{"compound": "CdI2-type MgI2", "space_group": "P-3m1", "method": "r2SCAN+D3(BJ)", "bulk modulus [GPa]": 17}
{"compound": "SrLaInO4", "space_group": "I4mm, No. 107", "method": "HSE06@PBE", "calculated smallest direct gap [eV]": 5.376}
{"compound": "WS2", "system": "sheet", "method": "HSE06@PBE", "ionization energy [eV]": 5.90}
{"compound": "TaSi4Ge5", "space_group": "I-4m2", "method": "GFN1-xTB (tight binding)", "volume [Å³/atom]": 22.7}
{"compound": "InB3N4", "space_group": "P-6m2, No. 187", "method": "rVV10", "density [g/cm³]": 3.328, "mean distance to the nearest neighbour [Å]": 1.716, "lattice constant a [Å]": 2.971, "lattice constant c [Å]": 13.27, "mean distance from the In site to its 3 nearest neighbours [Å]": 1.716}
{"compound": "LiCo3C", "space_group": "Pm-3m", "method": "PBE", "remark": "without LO-TO splitting", "highest zone-center phonon frequency [cm-1]": 642}
{"compound": "TiTaW2N4", "space_group": "P3m1, No. 156", "system": "external pressure of 1.5 GPa", "method": "PBE", "lattice constant a [Å]": 3.068, "lattice constant c [Å]": 12.02, "density [g/cm³]": 11.06, "mean distance to the nearest neighbour [Å]": 1.959, "shortest distance from Ta to its first shell of neighbours [Å]": 1.990, "longest distance from Ta to its first shell of neighbours [Å]": 2.107}
{"compound": "NaMnAs", "space_group": "P4/nmm, No. 129", "method": "PBEsol", "net magnetic moment [μB/atom]": 0.00}